Simulation summary

Formula, Space group, Case, Method, Remark, Result, measured
(010)-oriented beta-NaFeO2-type MgSiN2 surface, -, slab thickness = 9.7 Å, optB88-vdW, -, E_vac − E_VBM 5.6 eV, -
(110)-oriented BaPbSO6 surface, F-43m, slab thickness = 8.8 Å, DFT-PBEsol, doubtful: the cell's symmetry or starting geometry may have kept it from a lower structure, electronic density of states near the Fermi level (within about 0.2 eV) 1.220 states/eV per atom, -
CoNi2Si6, Immm, -, PET-OMat-S (machine-learned potential), -, E_f -0.4 eV per atom, -
Al3As2Sb, Cm, -, DFT-PBEsol, -, calculated widest band gap in the vicinity of the Fermi level 0.952 eV; calculated HOMO-LUMO energy gap ΔEHL 0.952 eV, -
3C-SiC, F-43m, -, HSE06@PBE, -, calculated Eg (direct) 5.746 eV, "smallest direct gap = 6.0 eV (cubic, 300 K)"
CdZn4O5, Cm, -, DFT-PBE, -, unit-cell parameter a 11.07 Å; unit cell dimension b 3.322 Å; lattice parameter c 8.193 Å; theoretical density 5.746 g/cm3; mean nearest-neighbour distance 2.018 Å; β (conventional cell) 119.5 deg, -
ScAu3, P63/mmc, "Au_Sc× center, 24-atom simulation cell, Au-rich chemical potentials", MACE-MPA-0 (machine-learned potential), -, defect formation energy -0.1 eV, -
Li2CuMoWO8, P1, "V_Li× center (site 1 of 2), 26-atom supercell", DFT (r2SCAN), -, net magnetic moment of the simulation cell (spin only) 1 μB; largest atomic spin magnetic moment 0.711 μB, -